crystal  space group  case  theory  remark  E_surf [J/m2]
(110)-oriented tetragonal MgPd₅Ag₄ surface  P4/mmm, No. 123  8.9 Å thick  vdW-DF-C09  doubtful: it includes the strain energy of another functional's geometry  1.6
(100)-oriented tetragonal Hf₂Ni surface  I4/mcm, No. 140  9.5 Å thick  GGA-PBEsol  -  2.3
(010)-oriented orthorhombic ZrAuGa surface  Pnma, No. 62  8.0 Å thick  HISS  doubtful: it includes the strain energy of another functional's geometry  2.1
(0001)-oriented rhombohedral Mg₄IrCu₂ surface  R3̄m, No. 166  21.1 Å thick  r2SCAN+SOC  -  0.9
(112̄0)-oriented trigonal PbRuTeO₆ surface  P312, No. 149  10.5 Å thick  r²SCAN  doubtful: it includes the strain energy of another functional's geometry  0.7
Rb2ReCl6  Fm-3m  (111) surface, 23.0 Å film  GGA-PBEsol  not the ground state  0.1
V2CrCo  P4/mmm  (110) surface, 4.1 Å film  r²SCAN  doubtful  2.7
(101̄0)-oriented trigonal Cs₃F₂Cl surface  P3̄m1, No. 164  7.6 Å thick  r²SCAN  -  0.3
(100)-oriented monoclinic MgGaAs surface  C2, No. 5  3.7 Å thick  DFT-LDA  doubtful: it includes the strain energy of another functional's geometry  0.6
Sc4FeGa3  P4/mmm  (110) surface, 11.3 Å film  r²SCAN  -  1.5
HfZrAg  P4/nmm  (100) surface, 6.2 Å film  HSE12  doubtful: it includes the strain energy of another functional's geometry  1.7
Au6Ag5Cu  Immm  (001) surface, 6.1 Å film  DFT-LDA  doubtful: it includes the strain energy of another functional's geometry  1.6
(0001)-oriented hexagonal VSn₂ surface  P6₄22, No. 181  4.9 Å thick  HSEsol  doubtful: it includes the strain energy of another functional's geometry  0.7
(101̄1)-oriented rhombohedral Fe₂CoNi₂ surface  R3̄m, No. 166  4.3 Å thick  r2SCAN+rVV10  doubtful: it includes the strain energy of another functional's geometry  2.7
(010)-oriented orthorhombic Y₂NiGe₆ surface  Amm2, No. 38  7.9 Å thick  GGA-PBEsol  -  1.2
(110)-oriented tetragonal Sc₅Pd₄Au surface  P4/mmm, No. 123  9.2 Å thick  HSE  doubtful: it includes the strain energy of another functional's geometry  1.2
Ir8Al  I4/mmm  (001) surface, 7.7 Å film  r²SCAN  -  2.9
(010)-oriented orthorhombic Ag₅Al surface  Cmmm, No. 65  12.1 Å thick  SOGGA  -  1.2
Mo8Ru  I4/mmm  (110) surface, 6.6 Å film  HSE  doubtful: it includes the strain energy of another functional's geometry  3.4
(100)-oriented tetragonal In₂GaAsSb₂ surface  I4̄m2, No. 119  8.8 Å thick  MACE-MPA-0 (machine-learned potential)  -  0.4
(112̄0)-oriented hexagonal Ta₂CN surface  P6̄m2, No. 187  7.4 Å thick  optB88-vdW  doubtful: it includes the strain energy of another functional's geometry  3.1
(010)-oriented monoclinic In₂Ga₃N₃As₂ surface  Cm, No. 8  3.6 Å thick  r²SCAN  -  0.5
(010)-oriented orthorhombic HfRuSi surface  Pnma, No. 62  4.0 Å thick  r²SCAN  -  2.6
(010)-oriented monoclinic IrCo₂Cu₂Al₅ surface  C2/m, No. 12  4.0 Å thick  SevenNet-0 (machine-learned potential)  -  1.5
(010)-oriented monoclinic Tl₂Cu₂ZrS₄ surface  C2/m, No. 12  7.4 Å thick  r2SCAN+SOC  doubtful: it includes the strain energy of another functional's geometry  0.5
Fe3CoPt4  P4/mmm  (110) surface, 7.6 Å film  PET-OMat-S (machine-learned potential)  -  2.2
(101)-oriented tetragonal Rh₄PtGa₅ surface  P4/mmm, No. 123  8.6 Å thick  MACE-MPA-0 (machine-learned potential)  -  1.6
(101̄0)-oriented trigonal PdAuSb₂ surface  P3̄m1, No. 164  3.7 Å thick  MACE-MPA-0 (machine-learned potential)  -  0.4
(010)-oriented orthorhombic TiIr surface  Cmcm, No. 63  12.2 Å thick  SevenNet-l3i5 (machine-learned potential)  -  1.5
2H-BaNiO3  P63/mmc  (11-20) surface, 8.4 Å film  optB88-vdW  doubtful: it includes the strain energy of another functional's geometry  1.3
(100)-oriented tetragonal ZrPt₇Ge₂ surface  I4/mmm, No. 139  6.0 Å thick  mBEEF  doubtful: it includes the strain energy of another functional's geometry  1.9
Ta5WMo6  Immm  (001) surface, 13.5 Å film  r²SCAN  -  3.0